| compound | case | method | remark | result |
|---|---|---|---|---|
| B/P co-doped amorphous silica (3 B and 2 P per 14 Si, Si28B6P4O75 supercell) | reaction B-O + HBr → B-Br + H-O of one molecule with one B-O bond, bond length 1.38 Å, one bond selected for a low transition-state energy, attacked B (CN: 3 O), leaving O (CN: 1 B, 1 Si) at 127° to the B–O bond, molecule beside the bond, not yet reacted | r²SCAN+rVV10 | the glass is a bond-switching model | Bader charge on B at the site of attack 2.41 e; q_Bader(leaving O) -1.63 e; Bader charge q of the Br from the incoming molecule -0.32 e; Bader charge of the transferred hydrogen 0.30 e |
| amorphous SiBCN with 8% H (modelled as Si28B24N54C8H10) | reaction B-C + HBr → B-Br + H-C of one molecule with one B-C bond, at one 1.61 Å bond picked for a low transition state and for a low product, with the attacked B bonded to 2 N and 1 C, and the leaving C to 4 B at angles of 109°, 111° and 118° to the bond, at the transition state | r²SCAN+rVV10 | the glass is a bond-switching model | Bader charge on B at the site of attack 1.96 e; q_Bader(leaving C) -2.03 e; Bader charge q of the Br from the incoming molecule -0.32 e; Bader charge of the transferred hydrogen 0.13 e |